Calculated properties

[DFT (r2SCAN)] BaCaMg2Rh [P4/mmm] (remark: metallic, and in good metals electrons carry most of the heat): bulk-to-shear modulus ratio = 1.93, vl = 4.09 km/s, transverse speed of sound = 2.26 km/s, average sound speed v_avg = 2.52 km/s, ΘD = 243 K, κL,min = 0.50 W/m-K